Calculated properties

Calculations on zinc blende Al0.83Sc0.17N with Ga on 50% of the cation sites (stress-free, one quasi-random Ga24Al16Sc8N48 cell) with r2SCAN (remark: not checked against measurements) yield an energy relative to the wurtzite-type (B4) structure of 47.1 meV per formula unit.

Calculations on ZnO in the NaCl (B1) structure containing 50% calcium on the metal sites (unstressed, disorder represented by a single Zn$_{24}$Ca$_{24}$O$_{48}$ quasirandom cell) with r2SCAN (remark: the same calculation in r2SCAN+rVV10 missed its lab check) yield an energy relative to the wurtzite-type (B4) structure of -21.4 meV per formula unit.